LDA (VWN) run on α-calcium difluoride, under +1.12% shear between [001] and [110] finished: calculated Eg = 6.99 eV [expt.: unstrained CaF2 (Fm-3m): band gap = 11.6 eV (band edge from absorption shoulder above the 11.2 eV exciton peak, VUV optical spectroscopy)]
HSE06 run on InAlN2 (space group P3m1), -1.6% uniaxial strain along [1-100] finished: calculated Eg^dir = 2.022 eV [expt.: Al0.5In0.5N (alloy, wurtzite, P63mc): optical gap = 2.56 eV (film, sputtered on sapphire, degenerate n-type 10^20-10^21 cm-3, Burstein-Moss shifted)]